DFT results

The reaction Hf(MeCp)2Me(OMe) → Hf(MeCp)2(OMe)* + Me* (Hf(MeCp)2Me(OMe) = methoxo(methyl)bis(methylcyclopentadienyl)hafnium) at a full inhibitor layer of aniline (bound by aniline → C6H6N* + ½ H2; 5.4 per nm²), less one molecule per cell, on bare Cu(111) (1.48 nm² cell) was studied in r²SCAN+rVV10 (remark: not checked against measurements; a surface atom is drawn up, over an unknown barrier), where its E(adsorbed products) − E(separated reactants) equals 1.40 eV. An O atom (bonded to 1 Ga and 3 Zn; 2.73 Å from the defect) at an O vacancy holding one H (charge -1; as H on metal; the missing O was bonded to 1 In, 2 Ga and 1 Zn; nearest metals Ga at 1.7 Å, Ga at 1.7 Å, Zn at 1.9 Å, In at 2.6 Å and Ga at 3.2 Å) in amorphous indium gallium zinc oxide with an atomic ratio of In:Ga:Zn = 1:3:6 was studied in r²SCAN (remark: not checked against measurements; a learned potential made the glass; metals trap two of the electrons, and in HSE06 such forms are almost never as stable as charge +1; without the cell's charged background, about 0.2 eV higher per unit of positive charge; with the core hole its sign may differ), where its initial-state O 1s core-level binding energy shift relative to the O average in the defect-free film equals 0.52 eV and its defect-induced initial-state shift in the O 1s binding energy of the same atom equals -0.12 eV. The 48 Zn atoms in amorphous In-Ga-Zn oxide (In:Ga:Zn = 1:1:4) (defect-free, quenched sample 4) was studied in r²SCAN (remark: not checked against measurements; a learned potential made the glass), where its one-sigma scatter of initial-state 1s BE shifts among Zn atoms equals 0.34 eV, its most negative deviation of the initial-state zinc 1s binding energy from its mean equals -0.53 eV and its largest positive deviation of the initial-state Zn 1s core-electron binding energy (CEBE) from its mean over the atoms equals 0.83 eV. a pair of neutral P and Y atoms in vacuum (lowest state found, E(AB) − E(A) − E(B)) was studied in scalar-relativistic LDA (remark: not checked against measurements), where its interatomic potential at 0.5 Å equals 1147.6 eV, its interatomic potential at 0.6 Å equals 645.8 eV, its interatomic potential at 0.7 Å equals 397.4 eV, its interatomic potential at 0.8 Å equals 260.9 eV, its interatomic potential at 0.9 Å equals 172.9 eV and its interatomic potential at 1 Å equals 113.5 eV. Within HSE06 (relaxed in HSE06), one N atom replacing one O atom in amorphous In-Ga oxide (In:Ga atomic ratio 1:1) (for E_F at the conduction band minimum and ½N₂ and ½O₂ reservoirs, at the oxygen site formerly bound to gallium at 1.85, 1.88 and 2.04 Å) (remark: a learned potential made the glass; not checked against measurements, and a related check on crystals missed; one site in one model) is found to have an E_form, charge state +1 of 4.74 eV, an E_form, charge state 0 of 4.57 eV and an E_form, charge state -1 of 3.77 eV. adsorbed CH₂NH₂ on the Si-terminated (011) facet of IrSi (axes chosen so that b < a < c) was studied in rev-vdW-DF2, where its total net Bader charge summed over the adsorbate atoms equals -0.25 e, its ΔΦ (after minus before adsorption) at one adsorbate per 1.57 nm² equals -0.72 eV and its highest adsorbate normal-mode frequency (harmonic approximation) equals 3394 cm⁻¹. Within optB88-vdW//r²SCAN+rVV10, the reaction [CHO2]* + MoO2Cl2 → Cl* + [CHO2]MoO2Cl at a full inhibitor layer of HCOOH (bound by HCOOH + NH2* → CHO2* + NH3; 4.3 per nm²), less one molecule per cell, on non-crystalline Si₃N₄ with 4.3 surface NH₂ and 4.3 surface NH per square nanometer (in-plane cell area 1.16 nm²) (remark: not checked against measurements; its edge-sharing tetrahedra may be unusually reactive; one patch of a glass that a learned potential made; the separated products may be too high; the slab has a lower form) is found to have a ΔE_rxn (separated reactants → separated products) of 0.58 eV. Within rev-vdW-DF2, a pseudomorphic Re overlayer on Cu(111) (remark: the same calculation in r2SCAN+rVV10 missed its lab check on wetting) is found to have a per-atom energy of deposited monolayer 1 relative to the unstrained bulk metal (negative if the film wets the substrate) of 1.12 eV, a layer 2 addition energy per atom, relative to the equilibrium bulk metal of 0.55 eV, a layer 3 addition energy per atom, relative to the equilibrium bulk metal of 0.57 eV, an excess surface energy of the monolayer-covered substrate over the bare substrate, bulk-metal reference of 3.18 J/m², an energy released per atom on forming the first monolayer from free gas-phase atoms (positive if exothermic) of 6.96 eV and an energy per atom to bury the first monolayer beneath the top substrate layer of -0.04 eV.